BaSn5 in P6/mmm by LDA (remark: doubtful: it includes the strain energy of another functional's geometry) -> energy of formation -0.3 eV per atom
AuAgF6 in P312 by r2SCAN50 -> theoretical band gap 3.7 eV
Mg2C3 in Pnnm by r2SCANh -> theoretical band gap 2.5 eV
Sr2W3O8 in C2/m, on the lattice of Sr2V3O8 by SCAN+rVV10 (remark: doubtful: a missing or small moment may come from starting with too little spin, or none) -> density of states within about 0.4 eV of the Fermi level 0.409 states/eV per atom
BaLaGe2 in Cmcm by PET-OMat-S (machine-learned potential) -> energy of formation -0.7 eV per atom
rhombohedral Bi2Se3 in R-3m, -1% uniaxial strain along [11-20] by HSE06+D3 -> theoretical smallest direct gap 0.934 eV, energy relative to the unstrained cell 0.630 meV/atom, uniaxial stress, positive in tension -0.681 GPa [measured: unstrained Bi2Se3 (tetradymite, R-3m): band gap = 0.27 eV (298 K)]
FeSbO4 in I4_1md, spins alternating (001) planes by LDA -> net moment 0.0 μB per atom
Mn3Cr5Fe3Si5 in R3m, -1.5% biaxial strain in the (0001) plane by r2SCAN+rVV10 (remark: doubtful: the cells may be in different spin or electronic states, so their differences needn't come from the stated change) -> density of states within about 0.4 eV of the Fermi level 0.520 states/eV per atom
ordered Mg0.4Cd0.4Hg0.2Te in Cm, -1% biaxial strain in the (001) plane by PBEsol -> mean electron mass 0.09 electron masses
LuTeF in Cmcm by vdW-DF -> mean electron mass 1.71 electron masses
Cs3SF in Pm-3m, on the lattice of Rb3SF by r2SCAN -> onset of strong absorption (10 per μm) 3.483 eV, reflectance at 589 nm 12.29 %, refractive index at 589 nm 2.080, extinction coefficient at 589 nm 0.000, refractive index at 193 nm 1.467, extinction coefficient at 193 nm 0.582
SnMg5Se4Te2 in P3m1 by PBEsol+D3 -> theoretical smallest direct gap 1.369 eV
Ni3AgIn4 in Im-3m by WC -> volume 16 Å³ per atom
Ag7Cu in Fmmm by r2SCAN (remark: without LO-TO splitting) -> top optical phonon 175 cm⁻¹
BaPbHf2O6 in Pmm2 by HSE06@PBE -> theoretical band gap 5.0 eV
DyInSe2 in R-3m by MACE-MPA-0 (machine-learned potential) -> energy of formation -1.3 eV per atom
In2Al2STe3 in P3m1, +2% biaxial strain in the (0001) plane, other dimensions held by MACE-MPA-0+D3(BJ) (machine-learned potential) -> energy relative to the unstrained cell 6.026 meV/atom, mean in-plane stress, positive in tension 1.490 GPa
ordered Ge0.75Sn0.25Se0.5Te0.5 in P4mm, -1.6% uniaxial strain along [110] by PET-OMat-S (machine-learned potential) -> energy relative to the unstrained cell 2.855 meV/atom, uniaxial stress, positive in tension -2.111 GPa
Bi2YInO6 in Pc, +1.2% biaxial strain in the (001) plane by PET-OMat-S (machine-learned potential) -> volume 15 Å³ per atom
Ru6CoAg in Pm-3 by PBEsol -> density of states within about 0.2 eV of the Fermi level 1.283 states/eV per atom, spin polarisation near the Fermi level 7.50 %, largest spin moment on one atom 1.299 μB
Be2Cd3SSe4 in Imm2 by r2SCAN -> bulk modulus 60 GPa
La3RuSn in Pm-3m, at 1 GPa by SCAN -> density of states within about 0.2 eV of the Fermi level 0.509 states/eV per atom
C10H14FeN4O12 in P-1, at 8 GPa by PBEsol+DMFT -> largest lasting moment of a d shell in the paramagnet 3.840 μB, largest instantaneous moment of a d shell 3.868 μB
C4H8N2S2 in C2/c, at 4 GPa by r2SCAN+rVV10 -> hole mass (harmonic mean over directions) 2.729 m_e
Nb15V in Cmmm by PBEsol -> volume 17 Å³ per atom
ordered Ca3Si0.5Ge0.5O in P4/mmm by SevenNet-l3i5 (machine-learned potential) -> energy of formation -1.5 eV per atom
Li5PS4Cl2 in Amm2 by MACE-MPA-0 (machine-learned potential) -> volume 19 Å³ per atom
IrAsTe in Pmn21 by HSE06 -> theoretical band gap 0.6 eV
VCoGe in P4/nmm by WC -> elastic constant C33 283.9 GPa, elastic constant C44 30.33 GPa, Poisson's ratio (Hill average) 0.353, longitudinal speed of sound in a polycrystal 5.801 km/s, transverse speed of sound in a polycrystal 2.766 km/s, elastic Debye temperature 381.8 K
Rb2NbCl6 in Fm-3m by r2SCAN -> density of states within about 0.2 eV of the Fermi level 1.176 states/eV per atom, shear modulus (Hill average) 8.04 GPa, Young's modulus (Hill average) 20.56 GPa, elastic constant C11 22.65 GPa, elastic constant C12 11.93 GPa, elastic constant C44 10.55 GPa
Ag3In2 in P-3m1 by PET-OMat-S (machine-learned potential) -> volume 22 Å³ per atom
Sr6Pt2Au in P-31m, +2.4% biaxial strain in the (0001) plane by PBEsol -> theoretical band gap 0.0 eV